Within revTPSS, an aluminum-on-nickel substitution in rhombohedral CoNi2Sn4 (R-3m, #166) (dopant: Al, 25%) is found to have a density of states within about 0.4 eV of the Fermi energy of 0.542 states/eV per atom.
Within r²SCAN+SOC, a silicon-on-platinum substitution in B20 PtAl (dopant: Si, 12.5%) is found to have a density of states within about 0.4 eV of the Fermi energy of 0.251 states/eV per atom.
Within DFT (LDA), Cd substituting for V in D022 VAl3 (I4/mmm) (1 in 9) is found to have a density of states within about 0.4 eV of the Fermi energy of 0.405 states/eV per atom.
Within DFT (LDA), a cobalt-on-tantalum substitution in C15 TaCr2 (1 out of 8) is found to have a density of states within about 0.4 eV of the Fermi energy of 1.101 states/eV per atom, a spin polarization near the Fermi level of -3.35 %, a total magnetic moment per cell of 1.115 Bohr magnetons and a largest atomic spin magnetic moment of 0.706 Bohr magnetons.
Within BEEF-vdW, 2H-NbSe2 is found to have a density of states within about 0.4 eV of the Fermi energy of 0.741 states/eV per atom.
An iridium-on-cobalt substitution in tetragonal FeCoPd6 (P4/mmm, #123) (1 out of 4) was studied in DFT-PBEsol, where its density of states within about 0.4 eV of the Fermi energy equals 1.232 states/eV per atom, its spin polarization near the Fermi level equals -45.68 %, its total magnetic moment per cell equals 26.97 Bohr magnetons and its largest atomic spin magnetic moment equals 3.252 Bohr magnetons.
Within SCAN+rVV10, monoclinic NbSn2PtTe7Se (Pm, #6) is found to have a density of states within about 0.4 eV of the Fermi energy of 0.477 states/eV per atom.
Within DFT-PBEsol, a ruthenium-on-tantalum substitution in L12 TaRh3 (Pm-3m, #221) (1 out of 8) is found to have a density of states within about 0.4 eV of the Fermi energy of 0.746 states/eV per atom.
A bromine-on-sulfur substitution in tetragonal Ni5GeS2 (I4/mmm, #139) (1 out of 8) was studied in rVV10, where its density of states within about 0.4 eV of the Fermi energy equals 0.682 states/eV per atom, its spin polarization near the Fermi level equals 0.09 % and its largest atomic spin magnetic moment equals 0.039 Bohr magnetons.
Within hybrid DFT (HSE06), a germanium-on-gallium substitution in hexagonal Ti4AuGaC2 (P-6m2, #187) (1 out of 4) is found to have a density of states within about 0.4 eV of the Fermi energy of 0.419 states/eV per atom.
Within DFT (LDA), a neutral native strontium interstitial in orthorhombic SrCu (Pnma, #62) (32-atom host supercell) is found to have a density of states within about 0.4 eV of the Fermi energy of 0.579 states/eV per atom.
cubic Ni6In2C (Fm-3m, #225) was studied in DFT-PBEsol, where its density of states within about 0.4 eV of the Fermi energy equals 0.528 states/eV per atom.